Computed values

formula & system & functional & remark & result \\
\hline
monoclinic HfO2 & titanium at an interstitial site (Ti_i), minimum-energy configuration at every charge state & r²SCAN & the supercell may bias an open shell's anisotropy; not checked against measurements & dΔE_f/dε for (001) in-plane biaxial strain (positive in tension), q = +3, εF = 0 at the VBM -122 meV/%; slope of defect formation energy vs. tensile strain, uniaxial stress along [100], charge +3, Fermi level at the valence band edge 55 meV/% \\
PH3 adsorbed on bare bixbyite Y2O3(111) & coverage 0.52 per nm², intact & RPBE-D3//r2SCAN+rVV10 & not checked against measurements & E_slab+ads − E_slab − E_ads,free -0.57 eV \\
In2O3 in the amorphous phase & O atom (bonded to 4 In; 2.75 Å from the defect) at interstitial H (charge +1; as a hydroxyl; nearest metals In at 2.5 Å, In at 2.5 Å, In at 2.7 Å, In at 2.8 Å and In at 2.9 Å) & LAK on r2SCAN geometries & such values missed their lab check; a learned potential made the glass & ¹⁷O C_Q -1.96 MHz \\
gas-phase protolysis SiH3N(CH3)2 + HCOOH → SiH2(N(CH3)2)(OCHO) + H2 & - & transition-state theory with Eckart tunneling on ωB97M-V//ωB97X-D3(BJ) & this method missed its lab check on rates & log10(k∞/cm³ molecule⁻¹ s⁻¹) at 100 °C -27.2; log10(k∞/cm³ molecule⁻¹ s⁻¹) at 200 °C -24.7; log10(k∞/cm³ molecule⁻¹ s⁻¹) at 300 °C -23.0; log10(k∞/cm³ molecule⁻¹ s⁻¹) at 400 °C -21.8 \\